First-principles data

Q: What does DFT-r2SCAN give for Hf2TiC3 (space group P-3m1)?
A: The average on-site harmonic force constant for hafnium is 318 N/m, the average on-site harmonic force constant for titanium is 227 N/m and the average on-site harmonic force constant for carbon is 233 N/m.